MgCu2SiTe4 (I-4) by PET-OMat-S (machine-learned potential) → heat of formation -0.26 eV/atom
Mo₂S₃Se (P3m1) by r2SCAN+D3(BJ) → heat of formation -0.98 eV/atom
PNbO₄ (Cmmm) by PBEsol → heat of formation -2.11 eV/atom
GeTe (Pnma) by r2SCAN (remark: doubtful: it includes the strain energy of another functional's geometry) → heat of formation 0.00 eV/atom [measured: GeTe (R3m): formation enthalpy -7.8 kcal/mol (298 K)]